Simulation summary

| Crystal | Space group | Method | Calculated lowest direct band-gap energy E_dir [eV] |
|---|---|---|---|
| LaScAl₂O₆ | P2₁/c | PBEsol | 3.483 |